DFT results

Compound	Space group	Theory	Average volume per atom [Å3/atom]
Al7Ca2GaO14	P1, triclinic	GGA-PBE	12.9